{"compound": "2-atom W cluster on the bare m-WO3(001) surface", "method": "r2SCAN+rVV10", "remark": "this method missed its lab check; reactions weren't searched for, so a lower one may exist", "energy of the surface-bond-breaking configuration relative to the lowest-energy intact configuration [eV]": -0.65}
{"compound": "Ni substituting for Si at the Σ5 (310)[001] symmetric tilt grain boundary of fluorite CoSi2", "system": "1.12 solute atoms per nm²", "method": "PBEsol + Landauer transport", "remark": "the same calculation in r2SCAN missed its lab check on pure metals' clean boundaries; a lower structure may exist; may not be converged", "ΔγGB (specific resistance change from the clean GB) [fΩ m²]": -0.12, "RA product [fΩ m²]": 2.10, "average reflection probability R [%]": 63.0, "specific Landauer conductance (per unit area) [×10¹⁵ S/m²]": 0.2994}
{"compound": "initially bare TiN(100), after adding 8.4 O per nm²", "system": "one impact of a neutral 25 eV Ar atom, incident along the normal, aimed at a point 0.1 Å from the highest Ti atom, on a line that passes 0.10 Å from Ti at the top and 1.90 Å from O 0.2 Å above the top, slab at 0 K", "method": "RPBE on r2SCAN geometries", "remark": "not checked against measurements; one trajectory, not a mean", "E(relaxed slab) + E(departed species at rest) − E(initial slab) − E(free projectile) [eV]": 0.81}
{"compound": "amorphous SiO2 with 4.1 OH per nm²", "system": "band of the Si-O stretch of O bonded to Hf and Si (mixed with the C-C stretch of CH3 bonded to C; the higher in wavenumber of 2 such; one mode per cell) at the reacting site before the step (O)2Hf(NEtMe)2* + H2O → (O)2Hf(NEtMe)(OH)* + HNEtMe (earlier: Hf(NEtMe)4 binds at O-H and loses NEtMe as HNEtMe, then the grafted group loses NEtMe as HNEtMe to another O-H), 1.5 nm² cell", "method": "rev-vdW-DF2", "remark": "such values missed their lab check in r2SCAN+rVV10; one small patch, and a learned potential made the glass", "vibrational frequency in the harmonic approximation [cm^-1]": 1038}